Within r²SCAN+rVV10 on rescaled rev-vdW-DF2 geometries, In in place of one Ru atom 0.3 Å below the Ru(10-11) surface (remark: the same calculation in rev-vdW-DF2 missed its lab check on pure metals) is found to have a substitution energy (In taken from gaseous InH3 minus 3/2 H2, Ru returned to solid Ru) of -3.34 eV and a segregation energy (from the like site 4.4 Å deep, negative if this site is favored) of -2.23 eV.